First-principles data

Calculations on the reaction O-[C8H11O2Si]* + HfCl4 → O-HfCl3* + [C8H11O2Si]Cl at a full inhibitor layer of trimethoxy(phenyl)silane (bound by SiPh(OMe)3 + H* → SiC8H11O2* + CH4O; 2.1 per nm²) on amorphous SiO2 with 4.1 OH per nm² (1.45 nm² cell, gas at 10 Pa) with transition-state theory on optB88-vdW//r2SCAN+rVV10 (remark: not checked against measurements; one patch of a glass that a learned potential made; the slab has a lower form; with estimated vibrations) yield a log10 of the net rate per site in s⁻¹, ignoring competing reactions (150 °C) of -17.0, a log10 of the net rate per site in s⁻¹, ignoring competing reactions (250 °C) of -12.6 and a log10 of the net rate per site in s⁻¹, ignoring competing reactions (350 °C) of -10.8.